Ti(CO3)2 (Pa-3) by r2SCAN => modulus of elasticity in shear 15 GPa, elastic modulus 41 GPa